Task: estimate the HSE06 result for S incorporated on the Te sublattice (S_{Te}) in LaTlSeTe [R3m, no. 160] (25% S).
Answer: calculated largest Eg near the Fermi energy 2.034 eV and calculated energy of the lowest unoccupied state relative to the highest occupied state 2.034 eV

Q: What does HSE06 give for neutral interstitial N (N_{i}) in In2GaAl3N6 [Pm, no. 6] (24-atom cell)?
A: The calculated largest Eg near the Fermi energy is 1.722 eV, the calculated energy of the lowest unoccupied state relative to the highest occupied state is 1.722 eV, the total spin moment per cell is 1 Bohr magnetons and the maximum site-projected spin moment is 0.494 Bohr magnetons.

Experiment gives undoped CdS (hexagonal, P63mc) a band gap of 2.42 eV.
Q: What does sX-LDA give for As incorporated on the S sublattice (As_{S}) (site 1 of 2) in CdS [Pmmn, no. 59] (1 in 12) (remark: doubtful: the moment doesn't fit the electron count, so bands are partly filled on this k-mesh)?
A: The calculated largest Eg near the Fermi energy is 1.048 eV, the calculated energy of the lowest unoccupied state relative to the highest occupied state is 0.000 eV, the total spin moment per cell is 0.501 Bohr magnetons and the maximum site-projected spin moment is 0.155 Bohr magnetons.

Q: What does PBEsol give for a neutral As vacancy in GaAl3P2As2 [Amm2] (32-atom cell)?
A: The calculated largest Eg near the Fermi energy is 0.477 eV and the calculated energy of the lowest unoccupied state relative to the highest occupied state is 0.000 eV.